| compound | case | method | remark | result |
|---|---|---|---|---|
| zircon-type ZrSiO₄ | interstitial Br (Brᵢ), in the lowest form on its migration path | r²SCAN | a rival form or path lies close; not checked against measurements | minimum principal component of the elastic dipole tensor, charge state +1, Fermi level at the valence band maximum (positive for expansion) 9.3 eV; P2 (principal elastic dipole components ordered P1 ≤ P2 ≤ P3, positive = expansive), q = +1, EF = E_VBM 25.2 eV; largest elastic dipole eigenvalue at charge +1, Fermi energy at the valence-band maximum (positive if the lattice expands) 27.2 eV |
| reaction Al(C2H5)3* → Al(C2H5)2* + C2H5* on Al/Ni-terminated NiAl(110) precovered with 2.4 dmap per nm² | 1.64 nm² cell, dmap: 1-dimethylamino-2-propoxide | rev-vdW-DF2 | this method missed its lab check on clean surfaces' barriers; the layer has a lower arrangement that the search missed; the saddle has no imaginary mode on a rigid slab; any barrier to entering the layer is left out | transition-state energy referenced to the vapour-phase reactant 0.13 eV |